Computed values

AlN, (10-10) face, t_film = 10.8 Å | PBE+D3(BJ) | valence band maximum below the vacuum level 5.6 eV; vs experiment: AlN (P63mc): ionisation energy = 9.5 eV (air-exposed epitaxial film, unchanged after sputter and anneal, synchrotron ARUPS)
α-SnO [P4/nmm], sheet, 1 layer | DFT-LDA | valence band maximum below the vacuum level 5.6 eV; vs experiment: SnO (P4/nmm): ionisation energy = 4.65 eV (film, p-type, measured in air, photoelectron spectroscopy in air)